K2NaAlAs2 (Ibam): calculated and measured properties

Density
- calculated, r²SCAN: 2.84 g/cm³
- calculated, GGA-PBE: 2.753 g/cm³
- calculated, HSEsol: 2.9 g/cm³
- calculated, PBE0: 2.82 g/cm³
- calculated, r2SCAN+rVV10: 2.89 g/cm³
- expt.: 2.85 g/cm³ (orthorhombic, X-ray density)